Computed values

| crystal | system | theory | remark | co-adsorption energy of both molecules before reaction (negative if bound) [eV] | reaction energy (from the separated reactants to the separated products) [eV] | reaction energy (from the separated reactants to the adsorbed products, before desorption) [eV] | desorption energy of both gaseous products [eV] |
|---|---|---|---|---|---|---|---|
| alpha-cristobalite SiO$_{2}$ (101) surface, single silanol coverage 4.9 /nm² | reaction O-ZrCl3* + H2O + H2O → O-ZrCl2(OH)* + HCl + H2O (co-reactant's ligand exchange; following O-H* + ZrCl4 → O-ZrCl3* + HCl; the grafted Zr is bonded to one O and one OH of the surface), 1.63 nm² cell | ωB97M-V//r²SCAN+rVV10 | not checked against measurements | -1.80 | 0.22 | -0.59 | 0.81 |